CaPd4Al6 [P-6m2], neutral Pd interstitial, 33-atom cell by HSE06 -> density of states within about 0.4 eV of the Fermi level 0.266 states/eV per atom
trigonal Ba₆Mg₆AsP₅H₆ [P31m] by PET-MAD-S 1.6 (machine-learned potential) -> transverse speed of sound in a polycrystal 2.627 km/s, elastic Debye temperature 310.9 K
cubic ScCoCuIn [F-43m], neutral Co(Sc) center, 32-atom host supercell by r2SCAN -> mean outward shift of the defect site's first shell of neighbours -0.159 Å, largest shift of a host atom 0.173 Å
MoSi2-type Au₂Al, Pt(Al) center, substituted fraction x = 1/9 by HSE06 -> density of states within about 0.4 eV of the Fermi level 0.222 states/eV per atom